Within r²SCAN+rVV10, a zero-bias MIM junction of FE Hf0.5Zr0.5O2(111) (Pca2_1) with Ru(0001) on both sides (6 cation planes thick, ordered alloy, hcp Ru strained to fit the film, abrupt single-domain model, polarization counted from cubic fluorite, with V in place of all the outermost cations and 1/2 O added for each outermost cation at its top interface, polarized away from the top interface) (remark: the same calculation in HSE06 missed its lab check; sensitive to spin) is found to have an electron barrier Φe at the interface with negative bound polarization charge of 2.05 eV, an EC − EF at the interface that the polarisation points towards of 2.08 eV, a φBp at the interface where P points from the electrode into the film of 2.49 eV and a hole barrier height for polarization directed toward the interface of 2.46 eV.
gaseous GeClBr2 (name: dibromochlorogermyl radical) was studied in binary-encounter-Bethe (BEB) theory on G0W0 levels//ωB97X-D3(BJ) (remark: not checked against measurements), where its total EI cross section (70 eV) equals 15.2 Å², its total EI cross section (100 eV) equals 14.1 Å², its total EI cross section (200 eV) equals 10.5 Å², its total EI cross section (500 eV) equals 5.84 Å² and its total EI cross section (1000 eV) equals 3.46 Å².
Within HSE06, the Hf–Mg complex (Hf(Si)–Mg(Si)) in α-quartz silica (charge -1, spin 1/2, about C1 symmetry, nucleus: Hf with 5 O at 1.92 to 2.39 Å, part of the defect, 2.01 Å from the atom with the most spin) (remark: HSE06, which gave the structure, may spread the hole too far; the isotropic part lacks core polarization) is found to have an A_iso(¹⁷⁷Hf) of -18.0 MHz and a ¹⁷⁷Hf anisotropic hyperfine parameter b (A∥ = a + 2b) of 5.78 MHz.
Within optB88-vdW on rev-vdW-DF2 geometries, an ordered monolayer of the silanetriol C18H40O3Si (O-H* + R-Si(OH)3 → O-Si(OH)2R* + H2O, R = octadecyl) on Si(111), with one OH on each top Si atom (remark: this kind of calculation missed its lab check; the silanes aren't cross-linked) is found to have a packing density with the lower energy per molecule (3.13 vs. 3.91) of 3.13 molecules/nm².
polar orthorhombic (Pca21) HfO2 with In on 6.25% of the cation sites and compensating vacancies on 1.56% of the O sites (clamped to the polar phase's (001) plane at +2% biaxial strain, in its own lowest orientation, one quasi-random Hf30In2O63 cell) was studied in PBEsol (remark: not checked against measurements), where its smallest pseudocubic lattice constant equals 4.969 Å, its intermediate pseudo-cubic cell parameter equals 5.129 Å and its max(apc, bpc, cpc) equals 5.335 Å.
Within rev-vdW-DF2, the bond-breaking step CH3OH* → CH2OH* + hydrogen adatom on molybdenum (110) with a preadsorbed C6H6 density of 1.7 nm⁻² (periodic surface cell of 1.75 square nanometres) (remark: this method missed its lab check on clean surfaces' barriers) is found to have an ETS − EIS, with the adsorbed reactant as initial state of 0.66 eV and an activation energy of the reverse reaction from the separately adsorbed products of 1.25 eV.
A Ga atom (bonded to 3 As at 2.41 to 2.45 Å; 3.5 Å from the defect's centre; 2.9 Å into the In0.5Ga0.5As from the interface) at an As dangling bond (backed by one As, one Ga and one In) with O in place of the As (charge 0; 1.5 Å into the In0.5Ga0.5As from the interface) in a stack of Al2O3 on As-terminated In0.5Ga0.5As(001) was studied in HSE06 ΔSCF (remark: atoms' shifts narrowly missed their lab check; one small model of the interface; the alloy is an ordered stand-in), where its Ga 2p chemical shift relative to the same atom in the absence of the defect equals 0.31 eV.
Within harmonic transition-state theory on rev-vdW-DF2, the reaction HCOOH* → HCO* + OH* on Ru(0001) precovered with 11.8 F per nm² (1.02 nm² cell) (remark: this method missed its lab check on clean surfaces' barriers; the barrier may be too high, as the path starts above the reactants' lowest state) is found to have a log10 of the forward rate constant in s⁻¹ at 200 °C of -8.6, a log10 of the forward rate constant in s⁻¹ at 300 °C of -5.0, a log10 of the forward rate constant in s⁻¹ at 400 °C of -2.4, a log₁₀(k_−1/s⁻¹), reverse step, per site with θ = 1 for each reacting adsorbate, T = 300 °C of 9.2 and a log10 of the reactive sticking coefficient at 300 °C, neglecting site blocking by the layer of -10.8.
The F–Ge complex (F(O)–Ge(Y)) in C-type yttrium oxide (charge -1, spin 1/2, on the Y site with 6 O at a mean 2.28 Å, about C1 symmetry, nucleus: O with 3 Y at 2.13 to 2.22 Å, 3.39 Å from the atom with the most spin) was studied in HSE06, where its p contribution to the site's PAW-sphere spin magnetisation equals 0.008 electrons.
the reaction SiH2SiH2* → 2 SiH2* on Sc/Si-terminated ScSi(010) (axes c < a < b) was studied in rev-vdW-DF2, where its length of the breaking Si-Si bond at the TS equals 2.77 Å, its TS imaginary mode frequency with a frozen slab (absolute value) equals 82 cm^-1, its net QTAIM charge on the adsorbate in the transition state equals -1.39 e and its zero-point vibrational energy correction to the forward reaction barrier equals -0.07 eV.
An Ir-for-Hf substitution in hafnium diboride (HfB2) in P6/mmm was studied in r2SCAN (remark: not checked against measurements; may not be converged with the cell's size), where its Ir impurity formation energy, referenced to bulk Ir and bulk Hf equals 5.61 eV.
dissociative electron attachment to gas-phase SnF4(C2H4) giving SnF3(C2H4)⁻ (a weakly bound complex of fragments) + F was studied in CCSD(T)//ωB97X-D3(BJ) (remark: not checked against measurements), where its reaction threshold energy from thermochemistry at 0 K equals 0.58 eV.
A Ga atom (bonded to 5 O; 3.87 Å from the defect) at an O vacancy holding two H (charge +2; as one H on metal and a hydroxyl; the missing O was bonded to 3 Ga; nearest metals Ga at 1.9 Å, Ga at 1.9 Å, Ga at 3.1 Å, Ga at 3.8 Å and Ga at 3.9 Å) in amorphous In-Ga-O with In:Ga = 1:5 was studied in r2SCAN (remark: such values missed their lab check; a learned potential made the glass), where its ⁷¹Ga quadrupole coupling C_Q (eQV_zz/h) equals -31.4 MHz and its electric-field-gradient (EFG) asymmetry η equals 0.30.
The Cd–F complex (Cd(Ga)–F(i)) in α-gallium nitride (charge -1, C1 but nearly Cs symmetry, local vibrational mode: the highest of 8, mostly of atoms other than the defect's F) was studied in r2SCAN, where its modal KE fraction (N neighbour, 2.34 Å from defect F) equals 0.83 and its fraction of the mode's kinetic energy localized on the defect's F atom equals 0.05.
Within r²SCAN+rVV10 with HSE06 band edges, a P-for-Ga substitution in ordered Ga0.5Al0.5Sb in P-4m2 (alloy with ordered site occupancies) (remark: a charge may not be stable) is found to have a max. stable charge state q of 2 e.
Within RPBE//rev-vdW-DF2, the cyclo[C(CC)CCHCHCH](a) → CCHCHCHCCC(a) step on a RuAl(110) slab with mixed Al–Ru termination (remark: not checked against measurements) is found to have a ΔrE for separately adsorbed species of -0.07 eV.